{"formula": "K₈Tl₃Ta₂O₆F₉", "sg": "I4mm, no. 107", "xc": "DD-RSH-CAM with spin-orbit coupling", "calculated electronic band gap [eV]": 4.73}
{"formula": "ZnAu₃O₄", "sg": "R3̄m, no. 166", "xc": "DD-RSH-CAM with spin-orbit coupling", "calculated electronic band gap [eV]": 2.01}
{"formula": "Hf₁₀CuC₈S₄", "sg": "P2/m, no. 10", "xc": "DFT-r2SCAN", "formation enthalpy [eV per atom]": -1.20}
{"formula": "(201) GaAlN₂ surface", "sg": "P4̄m2, no. 115", "xc": "DFT-r2SCAN", "remark": "may be polar", "surface energy per unit area [J/m²]": 2.41}
{"formula": "SrAl₃", "sg": "Cmcm, no. 63", "xc": "DFT-r2SCAN", "incompressibility [GPa]": 51}
{"formula": "Ca₂Hf₃O₈", "sg": "P1̄, no. 2", "xc": "DFT-HSE06", "calculated direct gap Eg^dir [eV]": 5.40, "ρ [g/cm^3]": 7.01}
{"formula": "Ca₃Cd₂O₅", "sg": "R3̄m, no. 166", "xc": "r²SCAN+rVV10", "incompressibility [GPa]": 132}
{"formula": "Li₄MoO₅", "sg": "I4, no. 79", "xc": "r²SCAN+U", "formation enthalpy [eV per atom]": -2.22}
{"formula": "P2O5", "sg": "P321", "xc": "DFT-r2SCAN", "formation enthalpy [eV per atom]": -2.03, "measured": "P4O10 (phase not stated): formation enthalpy -713 kcal/mol (298 K)"}
{"formula": "Pb₇GdTh₇CmCl₄₈", "sg": "P3, no. 143", "xc": "DFT-HSE06", "calculated electronic band gap [eV]": 4.58}
{"formula": "In₂GaAlP₄", "sg": "Pc, no. 7", "xc": "r²SCAN+rVV10", "formation enthalpy [eV per atom]": -0.48}
{"formula": "Na8Mg9Al6SiP16", "sg": "Cm", "xc": "DFT-r2SCAN", "net magnetic moment μ [μB/atom]": 0.00}
{"formula": "beta-Sr₂SiO₄", "xc": "DFT-r2SCAN", "incompressibility [GPa]": 92}
{"formula": "La3SnN", "sg": "P63/mmc", "xc": "DFT-r2SCAN", "ρ [g/cm^3]": 6.75, "atomization energy per atom [eV per atom]": 5.08, "D(EF) [per eV per atom]": 0.551}
{"formula": "YTa₄C₅", "sg": "I4/m, no. 87", "xc": "DFT-r2SCAN", "modulus of rigidity [GPa]": 205, "Young's modulus E [GPa]": 498}
{"formula": "SrBe₄SnO₇", "sg": "P6₃mc, no. 186", "case": "compare: mixture", "xc": "BEEF-vdW", "DFT formation energy E_form (BEEF-vdW) [eV per atom]": -2.584, "BEEF-vdW ensemble standard deviation of the formation energy [eV per atom]": 0.304, "uncertainty in the energy above the competing-phase mixture [meV per atom]": 8, "ensemble probability of stability against decomposition into its competing phases [%]": 100}
{"formula": "MgAl₂Te₂S₂", "sg": "C2, no. 5", "xc": "r²SCAN+rVV10", "modulus of rigidity [GPa]": 20, "Young's modulus E [GPa]": 52}
{"formula": "AlOBr", "sg": "Pca2₁, no. 29", "xc": "HSE06+D3", "atomic volume [Å^3/atom]": 19.6}
{"formula": "K₂MgSnO₄", "sg": "I4̄, no. 82", "xc": "DFT-HSE06", "formation enthalpy [eV per atom]": -1.87}
{"formula": "Be₂Sn₃Se₃S₃Cl₄", "sg": "P1̄, no. 2", "xc": "DFT-HSE06", "calculated electronic band gap [eV]": 1.67}
{"formula": "KMo₂O₅", "sg": "P1̄, no. 2", "xc": "r²SCANh", "formation enthalpy [eV per atom]": -2.01}
{"formula": "(001) LaHgBi surface", "sg": "P4/nmm, no. 129", "xc": "optB86b-vdW", "surface energy per unit area [J/m²]": 0.45}
{"formula": "V₂CSb", "sg": "R3̄m, no. 166", "xc": "DFT-r2SCAN", "formation enthalpy [eV per atom]": -0.38}
{"formula": "(010) Na₁₅W₄O₂₀ surface", "sg": "P1̄, no. 2", "case": "on: anion", "xc": "r²SCAN+U", "adsorption energy of atomic hydrogen on a surface anion [eV]": -2.57}